Within HSE06 with spin-orbit coupling, rhombohedral Sn3Te4 (No. 166) is found to have a HSE06+SOC band gap of 0.00 eV and a HSE06 topological band gap of 0.00 eV.
AlS (R3m) was studied in HSE06 with spin-orbit coupling, where its HSE06+SOC band gap equals 2.15 eV.
tetragonal AlCuHg2Se4 (No. 121) was studied in HSE06 with spin-orbit coupling, where its HSE06+SOC band gap equals 0.78 eV, its E_inv (HSE06, negative for inverted bands) equals 0.87 eV and its HSE06 topological band gap equals 0.00 eV.
Within HSE06 with spin-orbit coupling, rock-salt yttrium monobismuthide (No. 225) is found to have a HSE06+SOC band gap of 0.00 eV and an E_inv (HSE06, negative for inverted bands) of -0.11 eV.